Simulation summary

Within r2SCAN+SOC, RuCu₂ (Cmcm) is found to have an E_form of 0.27 eV atom⁻¹.
Within DFT-HSE06, Cd₅HgTe₆ (P3m1) (remark: doubtful: it includes the strain energy of another functional's geometry) is found to have an E_form of -0.54 eV atom⁻¹.
AgGaSe2 (P-4m2) was studied in SevenNet-l3i5 (machine-learned potential), where its E_form equals -0.43 eV atom⁻¹. When AgGaSe2 (I-42d) is measured, the formation enthalpy is -239.4 kJ/mol, or -0.6203 eV/atom (298 K, EMF).
Within DFT-HSE06, Ti₂CoAl₈ (P4/mmm) (remark: doubtful: it includes the strain energy of another functional's geometry) is found to have an E_form of -0.40 eV atom⁻¹.
Al5As3Sb2 (Imm2) was studied in DFT (LDA) (remark: doubtful: it includes the strain energy of another functional's geometry), where its E_form equals -0.32 eV atom⁻¹.
MoCoP (P6̄2m) was studied in TPSS (remark: doubtful: it includes the strain energy of another functional's geometry), where its E_form equals -0.63 eV atom⁻¹.
Mg₃Sc₄Zr (P4/mmm) was studied in DFT-HSE06 (remark: doubtful: it includes the strain energy of another functional's geometry), where its E_form equals -0.04 eV atom⁻¹.
RbHg2InSe4 (I222) was studied in AM05, where its E_form equals -0.55 eV atom⁻¹.
Pb₂GeSi₇ (Imm2) was studied in MS2 (remark: doubtful: it includes the strain energy of another functional's geometry), where its E_form equals 0.29 eV atom⁻¹.
ZrRh₂Li (P4/mmm) was studied in DFT-HSE06, where its E_form equals -0.78 eV atom⁻¹.
Sc₄HfTiIr₆ (C2/m) was studied in PET-OMAD-S (machine-learned potential), where its E_form equals -0.96 eV atom⁻¹.
LaAgAu₃In (R3m) was studied in r2SCAN+D3(BJ) (remark: doubtful: it includes the strain energy of another functional's geometry), where its E_form equals -0.49 eV atom⁻¹.
Cs₄RbCuO₂Te (P4/mmm) was studied in MACE-MPA-0 (machine-learned potential), where its E_form equals -1.08 eV atom⁻¹.
Within DFT-PBEsol, K₂PtC₂ (P3̄m1) is found to have an E_form of -0.03 eV atom⁻¹.
Within DFT-HSE06, NaInSe2 (P-6m2) (remark: doubtful: it includes the strain energy of another functional's geometry) is found to have an E_form of -0.54 eV atom⁻¹.
Cd₂ZnSe₃ (Cc) was studied in SevenNet-0 (machine-learned potential), where its E_form equals -0.66 eV atom⁻¹.
Within DFT-r2SCAN, Sc2Zr2Cu (I4/mmm) is found to have an E_form of -0.09 eV atom⁻¹.
Within rVV10, Ba2La2AsP (Imma) (remark: doubtful: it includes the strain energy of another functional's geometry) is found to have an E_form of -0.84 eV atom⁻¹.
Within DFT-r2SCAN, Ta₂Ni₂Sn (Cmmm) is found to have an E_form of -0.13 eV atom⁻¹.
Within r2SCAN+rVV10, La₂NiInC (P4/mmm) is found to have an E_form of -0.36 eV atom⁻¹.
Au2HgSnSeTe3 (Cm) was studied in DFT-r2SCAN, where its E_form equals -0.13 eV atom⁻¹.
Within DFT (LDA), Ca₆Ni₃Pd₂Rh (Immm) is found to have an E_form of -0.21 eV atom⁻¹.
Within DFT-PBEsol, Li₃Y₆Al₂In (Immm) is found to have an E_form of -0.27 eV atom⁻¹.
Within rVV10, SrPb₂O₂I₂ (C2/m) is found to have an E_form of -1.66 eV atom⁻¹.